Calculated properties

* BaV₄O₉ (space group P2/c): r2SCAN+U % change in a per 1% change in cell volume 0.62, per cent change in b-axis length for a unit-cell volume change of 1 per cent 0.16, percentage lattice strain Δc/c at 1% volume dilatation 0.11
* ordered In₀.₇₅Al₀.₂₅Sb (space group I4̄2m): r2SCAN+rVV10 % change in a per 1% change in cell volume 0.34, percentage lattice strain Δc/c at 1% volume dilatation 0.33
* Ca₃AlN₃ (space group P2₁/c): r2SCAN % change in a per 1% change in cell volume 0.29, per cent change in b-axis length for a unit-cell volume change of 1 per cent 0.37, percentage lattice strain Δc/c at 1% volume dilatation 0.34
* calcium magnesium silicide (space group Pnma): r2SCAN % change in a per 1% change in cell volume 0.34, per cent change in b-axis length for a unit-cell volume change of 1 per cent 0.28, percentage lattice strain Δc/c at 1% volume dilatation 0.38
* K3B6O10Br (space group R3m): r2SCAN % change in a per 1% change in cell volume 0.18, percentage lattice strain Δc/c at 1% volume dilatation 0.64
* Ca₁₀(PO₄)₆Se (space group P3̄): r2SCAN % change in a per 1% change in cell volume 0.40, percentage lattice strain Δc/c at 1% volume dilatation 0.19
* Ba₂Mn₃As₂O₂ (space group I4/mmm): r2SCAN % change in a per 1% change in cell volume 0.23, percentage lattice strain Δc/c at 1% volume dilatation 0.54
* Nb₄CrSi₃ (space group I4/mcm): r2SCAN % change in a per 1% change in cell volume 0.32, percentage lattice strain Δc/c at 1% volume dilatation 0.35
* CuGeAsSe (space group R3m): r2SCAN % change in a per 1% change in cell volume 0.35, percentage lattice strain Δc/c at 1% volume dilatation 0.29
* Y₃GaO₆ (space group Cmc2₁): r2SCAN % change in a per 1% change in cell volume 0.35, per cent change in b-axis length for a unit-cell volume change of 1 per cent 0.39, percentage lattice strain Δc/c at 1% volume dilatation 0.26
* Bi₂Fe₄O₉ (space group Pbam): r2SCAN+U % change in a per 1% change in cell volume 0.51, per cent change in b-axis length for a unit-cell volume change of 1 per cent 0.27, percentage lattice strain Δc/c at 1% volume dilatation 0.22
* LaMnSbO₆ (space group P312): r2SCAN+U % change in a per 1% change in cell volume 0.24, percentage lattice strain Δc/c at 1% volume dilatation 0.52
* molybdenum digermanide (space group Pnma): r2SCAN % change in a per 1% change in cell volume 0.36, per cent change in b-axis length for a unit-cell volume change of 1 per cent 0.36, percentage lattice strain Δc/c at 1% volume dilatation 0.28
* Ca3(AsO4)2 (space group R-3m): r2SCAN % change in a per 1% change in cell volume 0.42, percentage lattice strain Δc/c at 1% volume dilatation 0.17
* hexagonal Y2O2S (space group P-3m1): r2SCAN % change in a per 1% change in cell volume 0.32, percentage lattice strain Δc/c at 1% volume dilatation 0.35
* Pb₃SnTe₄ (space group P4/mmm): r2SCAN+rVV10 (remark: In frozen waves, with the same functional and other k-points, the mode nearest to the one at 6i cm⁻¹ lies at 13, so that frequency is doubtful) % change in a per 1% change in cell volume 0.33, percentage lattice strain Δc/c at 1% volume dilatation 0.34
* Rb3TiF7 (space group P4/mbm): r2SCAN % change in a per 1% change in cell volume 0.40, percentage lattice strain Δc/c at 1% volume dilatation 0.20
* ordered CdSe₀.₅S₀.₅ (space group P3m1): r2SCAN+rVV10 % change in a per 1% change in cell volume 0.35, percentage lattice strain Δc/c at 1% volume dilatation 0.31
* Ge2TeS (space group P21/m): r2SCAN % change in a per 1% change in cell volume 0.27, per cent change in b-axis length for a unit-cell volume change of 1 per cent -0.01, percentage lattice strain Δc/c at 1% volume dilatation 0.71
* epsilon-tantalum(III) nitride (space group P6̄2m): r2SCAN % change in a per 1% change in cell volume 0.35, percentage lattice strain Δc/c at 1% volume dilatation 0.30
* Rb₂PdI₂Br₄ (space group I4/mmm): r2SCAN+rVV10 % change in a per 1% change in cell volume 0.36, percentage lattice strain Δc/c at 1% volume dilatation 0.28
* MnSeO4 (space group Pnma): r2SCAN+U % change in a per 1% change in cell volume 0.07, per cent change in b-axis length for a unit-cell volume change of 1 per cent 0.46, percentage lattice strain Δc/c at 1% volume dilatation 0.47
* Cu₂SiO₃ (space group Imm2): r2SCAN % change in a per 1% change in cell volume 0.14, per cent change in b-axis length for a unit-cell volume change of 1 per cent 0.04, percentage lattice strain Δc/c at 1% volume dilatation 0.82
* Mn₂CoSn (space group Imm2): r2SCAN % change in a per 1% change in cell volume 0.42, per cent change in b-axis length for a unit-cell volume change of 1 per cent 0.26, percentage lattice strain Δc/c at 1% volume dilatation 0.32
* chromium diselenide (space group P3̄m1): r2SCAN+rVV10 % change in a per 1% change in cell volume 0.19, percentage lattice strain Δc/c at 1% volume dilatation 0.61
* Ta₂Te (space group P4/nmm): r2SCAN+rVV10 % change in a per 1% change in cell volume 0.12, percentage lattice strain Δc/c at 1% volume dilatation 0.76
* Sb₄Te₃ (space group R3̄m): r2SCAN+rVV10 % change in a per 1% change in cell volume 0.14, percentage lattice strain Δc/c at 1% volume dilatation 0.71
* BaNd₂CuO₅ (space group P4/mbm): r2SCAN % change in a per 1% change in cell volume 0.35, percentage lattice strain Δc/c at 1% volume dilatation 0.30
* ScSnTaO₆ (space group P4₂nm): r2SCAN % change in a per 1% change in cell volume 0.39, percentage lattice strain Δc/c at 1% volume dilatation 0.21
* Gd3GaO6 (space group Cmc21): r2SCAN % change in a per 1% change in cell volume 0.36, per cent change in b-axis length for a unit-cell volume change of 1 per cent 0.38, percentage lattice strain Δc/c at 1% volume dilatation 0.25
* gold(III) phosphate (space group C2/c): r2SCAN % change in a per 1% change in cell volume -0.17, per cent change in b-axis length for a unit-cell volume change of 1 per cent 1.32, percentage lattice strain Δc/c at 1% volume dilatation -0.09
* Ti8C5 (space group R-3m): r2SCAN % change in a per 1% change in cell volume 0.30, percentage lattice strain Δc/c at 1% volume dilatation 0.39